DFT results

| crystal | symmetry | functional | remark | energy of mixing from Ba2Ta15O32 and Pb2Ta15O32 in the R-3 structure [meV/atom] |
|---|---|---|---|---|
| BaPbTa₁₅O₃₂ | R3 | vdW-DF3-opt2 | doubtful: the cell and its end members may not have kept one structure | 0.939 |